Computed values

Pt6MnLi5 (space group Immm, #71); DFT (r2SCAN) (remark: not the ground state); ρ: 12.63 g/cm^3; average nearest-neighbor distance ⟨d_NN⟩: 2.649 Å; unit-cell parameter a: 3.866 Å; b-axis length: 7.428 Å; c-axis length: 11.54 Å; average distance from the Li site to its 12 nearest neighbors: 2.694 Å
Fe5Si (space group P-62m), +1% biaxial strain in the (0001) plane; PBEsol+DMFT; largest lasting magnetic moment of any d shell in the paramagnetic regime: 0.799 Bohr magnetons; highest instantaneous on-site magnetic moment of the d electrons: 1.929 Bohr magnetons; m*/m_band: 2.054
Zn2Cd3Se3Te2 (space group Cm, #8), ε = -2.25% along [100], all other strain components zero; DFT (r2SCAN); total energy per atom referenced to zero strain: 4.369 meV atom⁻¹; uniaxial normal stress (compression negative): -2.002 GPa
ZrHfMg2N4 (space group P2/m, #10), (001) plane strained biaxially by +2%; hybrid DFT (HSE06) (remark: doubtful); total energy per atom referenced to zero strain: 12.85 meV atom⁻¹